Simulation summary

Formula & System & Theory & Remark & Integrated s spin density within the atom's PAW sphere [electrons] & p-orbital spin population in the atom's PAW sphere [electrons] & n$_d$↑ − n$_d$↓ in the atom's PAW sphere [electrons] \\
\hline
amorphous InGaZnO4 (cooled at 3 K/ps) & Zn atom (neighbours O at 2.01, 2.01, 2.05 and 2.12 Å; nearest metal Ga at 2.68 Å; 2.0 Å from the defect) at an O vacancy (charge +1; the missing O was bonded to 2 Ga and 1 Zn; nearest metals Ga at 1.8 Å, Zn at 2.0 Å, Ga at 2.6 Å, Ga at 3.0 Å and Zn at 3.5 Å) & HSE06 on r²SCAN geometries & a learned potential made the glass; this form is never the stable one in HSE06 & 0.009 & 0.012 & 0.005 \\